Relaxed structures from a DFT study of an As vacancy near the interface of pseudomorphic Al0.25Ga0.75As on GaAs(001)

They can include metastable forms and reference structures, such as a clean host or a free molecule. Learned potentials proposed many of the starting structures, and made any amorphous part.

A periodic cell (Al24As191Ga168, charge -2, net moment 1 μB), relaxed in HSE06:
383
Lattice="11.3359 11.3359 0 -11.3359 11.3359 0 0 0 34.0223" pbc="T T T"
As -1.408 4.246 0.7
As -4.242 7.073 0.704
As 1.42 7.076 0.7
As -7.077 9.914 0.701
As -1.407 9.909 0.703
As 4.258 9.916 0.699
As -9.915 12.746 0.7
As -4.247 12.745 0.701
As 1.429 12.738 0.703
As 7.09 12.746 0.7
As -7.079 15.583 0.7
As -1.409 15.583 0.701
As 4.264 15.581 0.703
As -4.249 18.416 0.7
As 1.422 18.414 0.701
As -1.41 21.253 0.7
Ga 0.007 2.828 2.128
Ga -2.823 5.657 2.133
Ga 2.837 5.66 2.127
Ga -5.659 8.493 2.125
Ga 0.007 8.488 2.132
Ga 5.671 8.499 2.126
Ga -8.496 11.33 2.127
Ga -2.828 11.326 2.125
Ga 2.847 11.323 2.138
Ga 8.51 11.333 2.127
Ga -5.664 14.163 2.127
Ga 0.011 14.159 2.119
Ga 5.682 14.163 2.132
Ga -2.83 17 2.126
Ga 2.844 16.998 2.124
Ga 0.007 19.834 2.127
As -1.406 1.408 3.545
As 1.424 4.241 3.545
As -7.072 7.074 3.541
As 4.256 7.078 3.539
As -9.911 9.913 3.543
As -4.242 9.908 3.541
As 7.091 9.915 3.539
As -7.077 12.744 3.543
As -1.403 12.74 3.534
As -4.247 15.582 3.54
As 1.429 15.574 3.534
As -1.41 18.416 3.54
As -4.231 4.236 3.554
As -1.401 7.064 3.554
As 1.426 9.901 3.55
As 4.271 12.742 3.551
Ga -2.809 2.822 4.988
Ga 0.012 5.643 4.989
Ga -5.654 5.657 4.966
Ga -8.488 8.495 4.965
Ga -2.823 8.488 4.965
Ga 2.837 8.476 4.981
Ga -11.322 11.331 4.973
Ga -5.661 11.323 4.967
Ga 0.008 11.323 4.966
Ga 5.695 11.333 4.983
Ga -8.497 14.157 4.972
Ga -2.821 14.159 4.951
Ga 2.847 14.162 4.965
Ga -5.667 16.998 4.965
Ga 0.012 16.992 4.953
Ga -2.828 19.837 4.964
As -1.38 4.214 6.42
As 1.436 7.044 6.412
As -4.233 7.068 6.38
As -7.077 9.911 6.383
As -1.404 9.902 6.381
As 4.255 9.915 6.374
As -9.907 12.742 6.39
As -4.231 12.743 6.363
As 1.422 12.749 6.375
As 7.127 12.734 6.413
As -7.078 15.579 6.378
As -1.41 15.58 6.365
As 4.268 15.574 6.381
As -4.246 18.416 6.372
As 1.428 18.402 6.363
As -1.409 21.248 6.378
Ga -2.814 5.648 7.807
Ga -5.654 8.488 7.8
Ga 0.007 8.477 7.808
Ga 5.671 8.499 7.793
Ga -8.493 11.328 7.824
Ga -2.828 11.323 7.798
Ga 2.838 11.332 7.798
Ga -5.652 14.159 7.784
Ga 0.002 14.168 7.798
Ga 5.693 14.162 7.808
Ga -2.826 16.996 7.793
Ga 2.847 16.998 7.798
Ga 0.012 19.823 7.784
Ga 0.039 2.795 7.877
Ga 2.836 5.601 7.862
Ga 8.57 11.334 7.862
As -4.219 4.229 9.23
As -7.073 7.074 9.21
As -1.396 7.053 9.23
As 4.258 7.082 9.21
As -4.24 9.908 9.209
As 1.42 9.914 9.211
As 7.089 9.912 9.21
As -7.051 12.758 9.194
As -1.421 12.755 9.209
As 4.256 12.75 9.211
As -4.245 15.586 9.2
As 1.415 15.591 9.209
As -1.415 18.416 9.2
As 1.413 21.221 9.195
As -1.302 1.34 9.331
As 1.493 4.138 9.33
Ga -2.779 2.802 10.638
Ga 0.031 5.614 10.638
Ga -5.65 5.667 10.626
Ga -8.455 8.542 10.629
Ga -2.834 8.484 10.626
Ga 2.836 8.494 10.631
Ga -5.708 11.29 10.629
Ga -0.005 11.334 10.625
Ga 5.676 11.334 10.631
Ga -2.853 14.161 10.639
Ga 2.836 14.175 10.625
Ga -5.648 17.016 10.627
Ga 0.009 17.023 10.639
Ga -2.845 19.819 10.627
Ga -11.194 11.237 10.854
Ga -8.403 14.03 10.852
As 1.418 7.08 12.043
As -1.428 9.925 12.038
As 4.252 9.918 12.043
As -4.294 12.764 12.033
As 1.412 12.758 12.038
As 7.09 12.752 12.044
As -1.422 15.592 12.033
As 4.245 15.598 12.038
As -4.248 18.419 12.046
As 1.407 18.464 12.033
As -1.365 4.199 12.076
As -4.296 7.13 12.053
As -7.307 10.142 12.064
As -7.017 15.631 12.062
As -1.46 21.187 12.063
Ga -9.403 12.24 12.327
Ga -2.839 5.673 13.435
Ga -0.006 8.506 13.444
Ga -5.807 8.641 13.379
Ga -2.87 11.355 13.435
Ga 5.664 14.176 13.444
Ga 2.815 17.04 13.435
Ga 0.106 2.728 13.475
Ga 2.847 5.664 13.455
Ga 5.67 8.5 13.463
Ga 2.83 11.34 13.453
Ga 8.506 11.323 13.455
Ga -5.715 14.15 13.528
Ga -0.01 14.18 13.456
Ga -2.834 17.004 13.466
Ga 0.02 19.884 13.529
As -9.853 10.134 14.654
As -7.303 12.689 14.653
As -7.125 7.149 14.84
As -4.315 9.959 14.839
As -4.268 4.271 14.86
As 1.433 4.258 14.883
As -1.438 7.103 14.86
As 4.249 7.091 14.881
As 1.41 9.924 14.869
As 7.079 9.921 14.881
As 9.912 12.736 14.883
As -1.435 12.761 14.862
As 4.246 12.761 14.869
As -4.249 15.59 14.878
As 1.41 15.604 14.863
As -1.42 18.419 14.878
Ga -5.701 5.719 16.241
Ga -2.885 8.536 16.242
Ga -8.597 8.636 16.157
Ga -5.805 11.431 16.155
Ga -8.442 14.141 16.232
Ga 0.03 22.611 16.231
Ga -2.844 2.847 16.264
Ga -0.013 5.679 16.263
Ga 5.668 5.666 16.291
Ga 2.829 8.509 16.286
Ga -0.016 11.348 16.272
Ga 5.661 11.341 16.285
Ga -2.847 14.179 16.292
Ga 2.822 14.186 16.274
Ga -0.009 17.016 16.291
Ga -2.832 19.837 16.293
As -7.121 9.956 17.642
As 1.404 1.428 17.66
As -1.427 4.263 17.689
As 4.239 4.258 17.7
As -4.275 7.107 17.681
As 1.401 7.095 17.698
As 7.077 7.092 17.71
As -1.446 9.931 17.68
As 4.242 9.93 17.708
As 9.914 9.932 17.7
As -4.311 12.755 17.652
As 1.405 12.763 17.696
As 7.074 12.768 17.698
As -1.421 15.592 17.709
As 4.24 15.617 17.68
As 1.414 18.478 17.654
Ga 0.003 2.831 19.086
Ga -2.852 5.686 19.09
Ga 2.824 5.673 19.106
Ga -5.708 8.541 19.066
Ga -0.023 8.517 19.098
Ga 5.661 8.509 19.119
Ga 2.821 11.349 19.112
Ga 8.496 11.346 19.106
Ga -8.523 11.357 19.078
Ga -2.88 11.355 19.076
Ga -5.677 14.18 19.102
Ga -0.009 14.178 19.117
Ga 5.653 14.193 19.098
Ga -2.84 17.01 19.119
Ga 2.815 17.048 19.077
Ga -0.01 19.846 19.103
As -1.421 1.429 20.529
As -4.264 4.269 20.527
As 1.401 4.259 20.529
As -7.094 7.107 20.516
As -1.432 7.094 20.526
As 4.239 7.091 20.538
As -9.929 9.936 20.525
As -4.278 9.933 20.516
As 1.397 9.931 20.531
As 7.075 9.934 20.538
As -7.098 12.759 20.525
As -1.441 12.753 20.52
As 4.243 12.769 20.531
As -4.263 15.593 20.538
As 1.412 15.614 20.52
As -1.42 18.428 20.539
Al -0.008 0.009 21.94
Ga -2.842 2.846 21.937
Ga 2.825 2.841 21.938
Al -5.683 5.688 21.932
Al -0.012 5.677 21.938
Al 5.658 5.675 21.947
Ga -8.514 8.518 21.936
Ga -2.855 8.516 21.931
Ga 2.82 8.512 21.944
Ga 8.496 8.511 21.946
Al -5.683 11.348 21.938
Al -0.021 11.347 21.939
Al 5.658 11.35 21.945
Ga -2.843 14.176 21.945
Ga 2.824 14.191 21.938
Al -0.006 17.013 21.947
As 1.408 1.422 23.364
As -1.424 4.262 23.364
As 4.244 4.258 23.366
As -4.264 7.094 23.361
As 1.403 7.089 23.364
As 7.076 7.09 23.367
As -7.091 9.929 23.364
As -1.43 9.927 23.361
As 4.242 9.931 23.364
As 9.916 9.93 23.367
As -4.263 12.755 23.365
As 1.403 12.763 23.356
As 7.076 12.763 23.364
As -1.42 15.594 23.366
As 4.247 15.604 23.362
As 1.411 18.429 23.365
Ga -0.007 2.841 24.78
Ga -2.843 5.677 24.779
Ga 2.826 5.674 24.782
Ga -5.677 8.511 24.782
Ga -0.011 8.509 24.78
Ga 5.66 8.51 24.782
Ga -8.509 11.343 24.782
Ga -2.843 11.342 24.784
Ga 2.822 11.347 24.778
Ga 8.496 11.344 24.782
Ga -5.675 14.175 24.784
Ga -0.007 14.176 24.785
Ga 5.661 14.181 24.78
Ga -2.84 17.009 24.783
Ga 2.828 17.013 24.784
Ga -0.005 19.845 24.784
As -1.419 1.42 26.208
As -4.258 4.26 26.207
As 1.409 4.257 26.208
As -7.087 7.088 26.21
As -1.422 7.088 26.207
As 4.248 7.088 26.207
As -9.925 9.925 26.21
As -4.259 9.925 26.21
As 1.408 9.927 26.204
As 7.078 9.927 26.207
As -7.087 12.754 26.21
As -1.42 12.754 26.209
As 4.247 12.758 26.204
As -4.257 15.592 26.209
As 1.411 15.594 26.209
As -1.418 18.422 26.209
Al -0.004 0.004 27.624
Ga -2.838 2.839 27.622
Ga 2.83 2.838 27.623
Al -5.672 5.673 27.625
Al -0.005 5.672 27.623
Al 5.664 5.672 27.623
Ga -8.505 8.506 27.626
Ga -2.838 8.506 27.625
Ga 2.829 8.507 27.62
Ga 8.498 8.506 27.623
Al -5.672 11.339 27.627
Al -0.004 11.339 27.625
Al 5.663 11.341 27.621
Ga -2.837 14.173 27.625
Ga 2.831 14.174 27.624
Al -0.003 17.007 27.626
As 1.414 1.416 29.043
As -1.416 4.254 29.042
As 4.252 4.254 29.043
As -4.254 7.084 29.044
As 1.414 7.084 29.041
As 7.082 7.084 29.043
As -7.083 9.921 29.046
As -1.416 9.922 29.044
As 4.251 9.923 29.041
As 9.92 9.922 29.043
As -4.253 12.751 29.046
As 1.414 12.752 29.043
As 7.081 12.752 29.041
As -1.415 15.589 29.046
As 4.252 15.59 29.044
As 1.415 18.419 29.046
Ga 0 2.834 30.465
Ga -2.834 5.668 30.465
Ga 2.833 5.669 30.464
Ga -5.668 8.502 30.468
Ga 0 8.501 30.464
Ga 5.667 8.503 30.464
Ga -8.502 11.336 30.466
Ga -2.833 11.335 30.469
Ga 2.834 11.336 30.465
Ga 8.501 11.337 30.464
Ga -5.668 14.171 30.466
Ga 0.001 14.169 30.469
Ga 5.669 14.17 30.464
Ga -2.834 17.004 30.466
Ga 2.835 17.003 30.469
Ga 0 19.838 30.466
As -1.413 1.413 31.886
As -4.25 4.25 31.886
As 1.417 4.251 31.886
As -7.079 7.079 31.89
As -1.412 7.08 31.886
As 4.255 7.081 31.886
As -9.919 9.919 31.888
As -4.25 9.917 31.89
As 1.417 9.918 31.886
As 7.085 9.919 31.886
As -7.08 12.749 31.888
As -1.41 12.747 31.891
As 4.257 12.748 31.885
As -4.251 15.587 31.888
As 1.419 15.585 31.891
As -1.413 18.416 31.888
Ga -2.83 2.831 33.306
Al -5.662 5.663 33.309
Al 0.003 5.664 33.306
Ga -8.498 8.499 33.308
Ga -2.829 8.496 33.309
Ga 2.836 8.498 33.306
Al -11.333 11.334 33.307
Al -5.665 11.332 33.308
Al 0.006 11.329 33.31
Al 5.672 11.334 33.307
Ga -8.5 14.167 33.307
Ga -2.831 14.167 33.308
Ga 2.842 14.164 33.31
Al -5.666 17.002 33.307
Al 0.004 17.001 33.308
Ga -2.831 19.836 33.307

A periodic cell (Al24As191Ga168, charge -3), relaxed in HSE06:
383
Lattice="11.3359 11.3359 0 -11.3359 11.3359 0 0 0 34.0223" pbc="T T T"
As -1.407 4.245 0.698
As -4.244 7.074 0.697
As 1.422 7.076 0.697
As -7.076 9.914 0.7
As -1.407 9.911 0.696
As 4.26 9.914 0.694
As -9.914 12.745 0.7
As -4.247 12.745 0.699
As 1.426 12.74 0.688
As 7.091 12.744 0.697
As -7.077 15.583 0.699
As -1.409 15.582 0.697
As 4.262 15.581 0.696
As -4.248 18.414 0.696
As 1.422 18.413 0.699
As -1.409 21.251 0.699
Ga 0.007 2.827 2.129
Ga -2.825 5.659 2.127
Ga 2.839 5.66 2.128
Ga -5.658 8.492 2.124
Ga 0.007 8.492 2.126
Ga 5.674 8.496 2.123
Ga -8.495 11.329 2.13
Ga -2.826 11.326 2.123
Ga 2.843 11.328 2.121
Ga 8.51 11.331 2.128
Ga -5.663 14.162 2.128
Ga 0.013 14.157 2.113
Ga 5.679 14.163 2.126
Ga -2.828 16.999 2.123
Ga 2.844 16.996 2.123
Ga 0.008 19.833 2.128
As -1.405 1.406 3.542
As -4.236 4.238 3.541
As 1.427 4.24 3.542
As -7.072 7.073 3.536
As -1.403 7.069 3.541
As 4.26 7.077 3.537
As -9.91 9.91 3.542
As -4.24 9.907 3.537
As 1.427 9.91 3.535
As 7.092 9.911 3.536
As -7.075 12.743 3.542
As -1.398 12.74 3.527
As 4.262 12.742 3.535
As -4.243 15.581 3.537
As 1.429 15.57 3.527
As -1.41 18.412 3.537
Ga -2.814 14.158 4.949
Ga 0.012 16.984 4.95
Ga -2.816 2.824 4.974
Ga -5.654 5.656 4.964
Ga 0.01 5.65 4.976
Ga -8.485 8.492 4.966
Ga -2.822 8.488 4.963
Ga 2.841 8.49 4.964
Ga -11.322 11.328 4.976
Ga -5.658 11.32 4.967
Ga 0.011 11.323 4.963
Ga 5.68 11.329 4.965
Ga -8.494 14.156 4.975
Ga 2.847 14.159 4.962
Ga -5.663 16.995 4.967
Ga -2.825 19.833 4.966
As -1.391 4.225 6.396
As -4.234 7.069 6.375
As 1.433 7.069 6.38
As -7.074 9.908 6.38
As -1.402 9.904 6.375
As 4.257 9.913 6.372
As -9.905 12.739 6.387
As -4.22 12.74 6.353
As 1.423 12.747 6.375
As 7.102 12.738 6.38
As -7.072 15.576 6.378
As -1.409 15.579 6.368
As 4.266 15.572 6.375
As -4.244 18.414 6.375
As 1.431 18.391 6.353
As -1.406 21.242 6.378
Ga 0.026 2.808 7.847
Ga 2.832 5.637 7.82
Ga -2.816 5.65 7.803
Ga -5.652 8.486 7.804
Ga 0.009 8.479 7.804
Ga 5.673 8.497 7.802
Ga -8.49 11.324 7.83
Ga -2.827 11.319 7.799
Ga 2.841 11.329 7.801
Ga 8.534 11.338 7.82
Ga -5.64 14.145 7.783
Ga 0.004 14.166 7.803
Ga 5.691 14.161 7.804
Ga -2.825 16.995 7.804
Ga 2.852 16.997 7.799
Ga 0.025 19.81 7.783
As -4.219 4.227 9.223
As -7.073 7.071 9.209
As -1.393 7.053 9.223
As 4.259 7.076 9.209
As -4.237 9.907 9.209
As 1.422 9.912 9.212
As 7.095 9.911 9.209
As -7.016 12.732 9.186
As 4.259 12.748 9.212
As -1.42 12.752 9.211
As -4.246 15.581 9.205
As 1.419 15.59 9.211
As -1.411 18.416 9.205
As 1.438 21.186 9.187
As 1.477 4.194 9.257
As 9.976 12.692 9.258
Ga -2.777 2.813 10.644
Ga 0.021 5.611 10.644
Ga -5.645 5.666 10.622
Ga -2.832 8.479 10.622
Ga 2.837 8.487 10.634
Ga -0.005 11.33 10.63
Ga 5.683 11.333 10.634
Ga -2.855 14.154 10.649
Ga 2.841 14.175 10.63
Ga -5.655 17.002 10.645
Ga 0.016 17.025 10.648
Ga -2.832 19.826 10.645
Ga -8.409 8.551 10.672
Ga -5.717 11.244 10.672
Ga -8.402 14.076 10.709
Ga 0.095 22.571 10.71
Ga 1.389 1.446 12.023
As 1.419 7.073 12.046
As -1.428 9.919 12.041
As 4.255 9.915 12.044
As -4.293 12.753 12.039
As 1.414 12.756 12.04
As 7.097 12.751 12.046
As -1.42 15.591 12.036
As 4.251 15.598 12.041
As -4.248 18.418 12.046
As 1.418 18.462 12.039
As -1.38 4.214 12.098
As -4.276 7.11 12.051
As -7.28 10.114 12.143
As -7.032 15.6 12.053
As -1.429 21.202 12.053
Ga -5.778 8.612 13.348
Ga -2.839 5.673 13.433
Ga -0.008 8.496 13.45
Ga -2.873 11.344 13.446
Ga 5.674 14.178 13.45
Ga 2.827 17.043 13.446
Ga 2.832 5.634 13.459
Ga 5.673 8.497 13.47
Ga 2.833 11.337 13.456
Ga 8.536 11.338 13.459
Ga -5.73 14.12 13.541
Ga -0.009 14.179 13.461
Ga -2.833 17.003 13.472
Ga 0.051 19.9 13.542
Ga 0.072 2.763 13.552
As -9.814 10.132 14.67
As -7.3 12.65 14.67
As -7.112 7.149 14.848
As -4.315 9.946 14.848
As -4.264 4.271 14.874
As 1.416 4.282 14.936
As -1.438 7.099 14.873
As 4.245 7.08 14.875
As 1.411 9.92 14.872
As 7.091 9.925 14.876
As -1.434 12.757 14.866
As 4.25 12.76 14.872
As 9.888 12.754 14.936
As -4.256 15.585 14.872
As 1.413 15.603 14.866
As -1.415 18.426 14.872
Ga -5.703 5.716 16.245
Ga -2.882 8.537 16.247
Ga -8.609 8.626 16.166
Ga -5.793 11.443 16.164
Ga -8.429 14.131 16.226
Ga 0.039 22.599 16.224
Ga -0.005 5.698 16.296
Ga 2.831 8.501 16.286
Ga -0.015 11.345 16.276
Ga 5.669 11.339 16.285
Ga -2.85 14.178 16.291
Ga 2.826 14.185 16.278
Ga 8.472 14.175 16.298
Ga -5.668 16.997 16.291
Ga -0.008 17.02 16.291
Ga -2.827 19.838 16.293
As -7.114 9.95 17.645
As 1.406 1.426 17.662
As -1.432 4.267 17.705
As 4.24 4.257 17.707
As -4.273 7.106 17.689
As 1.404 7.113 17.726
As 7.078 7.091 17.709
As -1.442 9.931 17.691
As 4.245 9.926 17.707
As 9.915 9.931 17.707
As -4.297 12.752 17.668
As 1.408 12.761 17.7
As 7.056 12.765 17.726
As -1.42 15.591 17.708
As 4.241 15.614 17.691
As 1.417 18.465 17.669
Ga 0.005 2.829 19.083
Ga -2.853 5.687 19.099
Ga 2.829 5.674 19.111
Ga -5.708 8.541 19.067
Ga -0.02 8.529 19.117
Ga 5.663 8.507 19.119
Ga 2.824 11.346 19.114
Ga 8.496 11.34 19.111
Ga -8.519 11.353 19.073
Ga -2.87 11.356 19.086
Ga -5.673 14.181 19.104
Ga -0.009 14.178 19.118
Ga 5.641 14.19 19.116
Ga -2.839 17.009 19.118
Ga 2.814 17.04 19.087
Ga -0.011 19.842 19.104
As -1.421 1.428 20.532
As -4.267 4.269 20.537
As 1.401 4.259 20.533
As -7.093 7.104 20.522
As -1.431 7.097 20.537
As 4.243 7.092 20.546
As -9.928 9.934 20.527
As -4.275 9.931 20.522
As 1.402 9.939 20.547
As 7.073 9.931 20.547
As -7.096 12.757 20.526
As -1.434 12.755 20.531
As 4.236 12.765 20.547
As -4.26 15.595 20.544
As 1.41 15.608 20.531
As -1.42 18.425 20.544
Al -0.007 0.007 21.939
Ga -2.841 2.844 21.937
Ga 2.828 2.84 21.935
Al -5.684 5.688 21.939
Al -0.01 5.676 21.941
Ga -8.514 8.516 21.934
Ga -2.854 8.518 21.936
Ga 2.824 8.512 21.949
Ga 8.495 8.508 21.948
Al -5.682 11.348 21.938
Ga -2.841 14.178 21.948
Ga 2.818 14.187 21.949
Al 5.662 5.675 21.951
Al 5.657 11.347 21.952
Al -0.017 11.351 21.951
Al -0.007 17.011 21.951
As 1.408 1.422 23.365
As -1.423 4.261 23.367
As 4.244 4.257 23.369
As -4.264 7.094 23.367
As 1.405 7.089 23.369
As 7.077 7.089 23.374
As -7.091 9.928 23.366
As -1.428 9.928 23.368
As 4.244 9.93 23.375
As 9.916 9.929 23.369
As -4.262 12.756 23.368
As 1.402 12.764 23.374
As 7.077 12.762 23.369
As -1.42 15.593 23.374
As 4.246 15.602 23.369
As 1.411 18.428 23.368
Ga -0.006 2.84 24.779
Ga -2.842 5.676 24.78
Ga 2.827 5.673 24.783
Ga -5.677 8.511 24.783
Ga -0.01 8.509 24.783
Ga 5.662 8.508 24.787
Ga -8.509 11.343 24.78
Ga -2.843 11.343 24.786
Ga 2.824 11.345 24.787
Ga 8.497 11.343 24.783
Ga -5.675 14.175 24.784
Ga -0.008 14.178 24.793
Ga 5.661 14.18 24.783
Ga -2.839 17.009 24.788
Ga 2.827 17.013 24.786
Ga -0.005 19.844 24.784
As -1.418 1.419 26.209
As -4.257 4.259 26.21
As 1.41 4.256 26.209
As -7.086 7.088 26.212
As -1.421 7.087 26.21
As 4.248 7.086 26.211
As -9.924 9.926 26.21
As -4.259 9.925 26.212
As 1.408 9.925 26.211
As 7.079 9.926 26.211
As -7.087 12.754 26.21
As -1.421 12.754 26.215
As 4.249 12.758 26.211
As -4.258 15.592 26.212
As 1.412 15.596 26.215
As -1.417 18.423 26.212
Al -0.003 0.004 27.624
Ga -2.836 2.838 27.622
Ga 2.83 2.837 27.623
Al -5.671 5.673 27.626
Al -0.004 5.671 27.623
Al 5.664 5.671 27.625
Ga -8.505 8.507 27.625
Ga -2.838 8.505 27.624
Ga 2.83 8.505 27.623
Ga 8.499 8.506 27.624
Al -5.672 11.34 27.626
Al -0.005 11.339 27.627
Al 5.665 11.34 27.624
Ga -2.839 14.173 27.627
Ga 2.831 14.175 27.626
Al -0.003 17.008 27.628
As 1.415 1.416 29.044
As -1.415 4.253 29.043
As 4.252 4.253 29.044
As -4.254 7.084 29.045
As 1.414 7.082 29.042
As 7.083 7.083 29.044
As -7.084 9.922 29.046
As -1.417 9.921 29.045
As 4.252 9.921 29.042
As 9.921 9.922 29.044
As -4.255 12.751 29.046
As 1.414 12.752 29.044
As 7.084 12.752 29.042
As -1.416 15.59 29.046
As 4.253 15.591 29.045
As 1.415 18.421 29.046
Ga 0 2.834 30.465
Ga -2.833 5.667 30.465
Ga 2.833 5.667 30.465
Ga -5.668 8.502 30.467
Ga 0 8.5 30.464
Ga 5.668 8.502 30.464
Ga -8.502 11.336 30.467
Ga -2.835 11.335 30.467
Ga 2.835 11.335 30.464
Ga 8.503 11.337 30.464
Ga -5.669 14.17 30.467
Ga 0 14.17 30.467
Ga 5.67 14.17 30.464
Ga -2.834 17.004 30.467
Ga 2.835 17.005 30.466
Ga 0 19.839 30.467
As -1.411 1.412 31.886
As -4.249 4.249 31.885
As 1.418 4.25 31.886
As -7.079 7.08 31.888
As -1.411 7.078 31.885
As 4.256 7.079 31.884
As -9.918 9.919 31.888
As -4.25 9.918 31.888
As 1.418 9.916 31.883
As 7.087 9.918 31.884
As -7.08 12.748 31.888
As -1.412 12.747 31.887
As 4.259 12.747 31.883
As -4.251 15.586 31.887
As 1.419 15.587 31.886
As -1.412 18.417 31.887
Ga -2.829 2.83 33.307
Al -5.662 5.664 33.305
Al 0.004 5.663 33.306
Ga -8.498 8.499 33.309
Ga -2.829 8.496 33.306
Ga 2.837 8.497 33.305
Al -11.332 11.333 33.308
Al -5.665 11.332 33.308
Al 0.004 11.328 33.303
Al 5.673 11.333 33.304
Ga -8.499 14.166 33.309
Ga -2.831 14.166 33.307
Ga 2.842 14.166 33.303
Al -5.666 17 33.306
Al 0.004 17.001 33.306
Ga -2.83 19.836 33.307
